compound & symmetry & system & functional & wavenumber of the lowest-lying optical phonon at the Brillouin zone centre (negative if imaginary) [cm-1] \\
\hline
LaScGa$_2$ & No. 123 & uniaxial [001] strain of -1% & hybrid DFT (HSE06) & 86.54 \\